When Gd₂O₇V₂ (Fd3̄m) is calculated with r2SCAN+U and HSE06 (remark: has imaginary modes), the high-frequency dielectric constant is 5.63, the optical index n is 2.37, the refractive index anisotropy (Δn) is 0.000, the reflectance in the transparent region below the gap is 0.166, the electronic polarisability is 18.6 Å³ per formula unit and the ω_LO,max is 715 cm⁻¹. We ran r2SCAN+U and HSE06 on CoHO₅PZn (P1̄) and found that its high-frequency dielectric constant is 2.69, its ionic part of the relative permittivity is 3.49, its optical index n is 1.64, its refractive index anisotropy (Δn) is 0.039, its reflectance in the transparent region below the gap is 0.059 and its electronic polarisability is 9.15 Å³ per formula unit.